Computed values

r2SCAN+rVV10 gives monoclinic Sr2GaSbAs in P2_1/m a Ga–As nearest-neighbor distance of 2.37 Å, a Ga–Sb nearest-neighbor distance of 2.70 Å and a Sr–As nearest-neighbor distance of 2.99 Å.

r²SCAN predicts that tetragonal Ba2Au4ZnGe3 in P-4m2 has an Au–Ge nearest-neighbor distance of 2.64 Å, an Au–Zn nearest-neighbor distance of 2.64 Å and a Ba–Au nearest-neighbor distance of 3.50 Å.

r2SCAN+rVV10 gives orthorhombic K2LiAsS4 in Fddd an As–S nearest-neighbor distance of 2.17 Å, a Li–S nearest-neighbor distance of 2.39 Å and a K–S nearest-neighbor distance of 3.30 Å.

r2SCAN+rVV10 gives tetragonal CsMg4SbP2 in P4/mmm a Mg–P nearest-neighbor distance of 2.55 Å, a Mg–Sb nearest-neighbor distance of 2.91 Å and a Cs–P nearest-neighbor distance of 3.95 Å.

r²SCAN predicts that orthorhombic CePdGa3 in Cmcm has a Pd–Ga nearest-neighbor distance of 2.49 Å and a Ce–Ga nearest-neighbor distance of 3.13 Å.

r2SCAN+rVV10 predicts that monoclinic Cs6InAs3 in P2_1/m has an In–As nearest-neighbor distance of 2.59 Å, a Cs–As nearest-neighbor distance of 3.57 Å and a shortest Cs–Cs distance of 3.62 Å.

r²SCAN predicts that monoclinic Ba6Pd3Ag in P2_1/m has a Ba–Pd nearest-neighbor distance of 3.13 Å and a Ba–Ag nearest-neighbor distance of 3.50 Å.

r²SCAN predicts that monoclinic Ta6NbMo2 in C2/m has a Ta–Mo nearest-neighbor distance of 2.75 Å and a Nb–Mo nearest-neighbor distance of 2.83 Å.

r²SCAN predicts that monoclinic La2Cu2Al3 in C2/m has a Cu–Al nearest-neighbor distance of 2.45 Å and a La–Cu nearest-neighbor distance of 3.11 Å.

r2SCAN+rVV10 gives triclinic FrCmCl4 in P-1 a shortest Cm–Cl bond length of 2.69 Å and a Fr–Cl nearest-neighbor distance of 3.42 Å.

r2SCAN+rVV10 predicts that monoclinic Rb2Cu2PuSe4 in C2/m has a Cu–Se nearest-neighbor distance of 2.44 Å, a Pu–Se nearest-neighbor distance of 2.83 Å and a Rb–Se nearest-neighbor distance of 3.39 Å.

r²SCAN predicts that orthorhombic Zr3NiN in Cmcm has a Zr–N nearest-neighbor distance of 2.27 Å and a Zr–Ni nearest-neighbor distance of 2.65 Å.